Simulation summary

Calculations on In3As2Sb [P-3m1] with MS-B86bl yield a calculated VBM–CBM gap of 0.00 eV.

With DFT (PBEsol), we obtain for Ta2GaC [P6_3/mmc] (15 GPa) a calculated VBM–CBM gap of 0.00 eV.

Calculations on Os4Pt5 [I4/mmm] with r2SCAN meta-GGA yield a calculated VBM–CBM gap of 0.00 eV.

With SCAN, we obtain for Cr3Ir [Pm-3n] a calculated VBM–CBM gap of 0.00 eV. As measured, it has a band gap of 0 eV (a metal, no gap).

With HSE06 hybrid DFT, we obtain for CoRhAs2 [Pmn2_1] a calculated VBM–CBM gap of 0.00 eV.

Calculations on Sr3Bi2Se6 [R-3m] (uniaxial strain ∥ [1-100]: +2.4%) with vdW-DF2 yield a calculated VBM–CBM gap of 0.63 eV.

Calculations on Ta2NbB6 [R-3m] with LAK yield a calculated VBM–CBM gap of 0.00 eV.

Calculations on Sc6AsP2Sb3 [C2/m] (-1.5% biaxial strain in the (010) plane) with OFR2 yield a calculated VBM–CBM gap of 0.00 eV.

With HSE06 hybrid DFT, we obtain for Hg2CdSTe2 [I-4m2] a calculated VBM–CBM gap of 0.53 eV.

Calculations on Pb6CdS7 [I4/mmm] ((001) in-plane biaxial strain of +0.5%) with HSE06 hybrid DFT yield a calculated VBM–CBM gap of 1.25 eV.

With DD-r2SCANH, we obtain for Cs3NbO4 [I-42m] (in the Rb3NbO4 lattice) a calculated VBM–CBM gap of 6.44 eV.

Calculations on Pb5CdSe3Te3 [P3m1] with HSE06 hybrid DFT yield a calculated VBM–CBM gap of 0.99 eV.